Hf4S2Se5Te (P3m1) / DFT (PBEsol) (remark: doubtful: it includes the strain energy of another functional's geometry) / formation energy per atom -1.32 eV per atom
WC2 (R-3m, #166) / r2SCAN meta-GGA / electronic DOS in a window of about ±0.4 eV centered on the Fermi energy 0.276 states/eV per atom
InSb2Se, 2D slab / r2SCAN+D3(BJ) / calculated energy band gap 0.00 eV
TiSnO4 (P2/c, #13), SL with (m, n) = (1, 1) / rigid-ion Morse (force field) / atomic volume 11.1 Å³/atom
D019 Ti3Sn (P63/mmc) / DFT-LDA (remark: doubtful: it includes the strain energy of another functional's geometry) / formation energy per atom -0.34 eV per atom
AgPtB (P-6m2, #187), SL with (m, n) = (2, 2) / TPSS / electronic DOS in a window of about ±0.4 eV centered on the Fermi energy 0.301 states/eV per atom
Ti4GaCuZn6 (P2/c, #13), SL with (m, n) = (2, 2) / r2SCAN meta-GGA / atomic volume 14.7 Å³/atom
Nb2SeS (Pmm2, #25), SL with (m, n) = (1, 1) / r2SCAN meta-GGA / formation energy per atom -0.89 eV per atom
Ir3PtCoNi (Pc, #7), SL with (m, n) = (2, 2) / PET-OMat-S (machine-learned potential) / formation energy per atom 0.08 eV per atom
Cd4SeTe3 (R3m, #160) / PBEsol+U / atomic volume 32.8 Å³/atom
PuSn2 (P6/mmm, #191) / r2SCAN meta-GGA / net spin moment 1.98 μB per atom
ZrSeS (P2/m) / rev-vdW-DF2 / formation energy per atom -1.54 eV per atom
Sc2Pt2Pd2ZnCd (P-4m2, #115), SL with (m, n) = (1, 1) / r2SCAN meta-GGA / crystal density 11.02 g/cm³ / ⟨dNN⟩ 2.779 angstrom / cell parameter a 4.190 angstrom / length of lattice vector c 7.471 angstrom / mean nearest-neighbour (NN) distance of zinc for a coordination number of 12 2.824 angstrom / mean nearest-neighbour (NN) distance of cadmium for a coordination number of 12 2.895 angstrom
Mn2Ga2Se5, sheet, two layers, parallel, Se over Ga / r2SCAN meta-GGA / electron work function 4.05 eV
KAuAl2O4 (P-3m1, #164), SL with (m, n) = (2, 2) / r2SCAN meta-GGA / calculated energy band gap 0.76 eV
Bi2VSbO8 (I-4, #82), SL with (m, n) = (1, 1) / WC / harmonic mean of the directional hole effective masses 1.203 m₀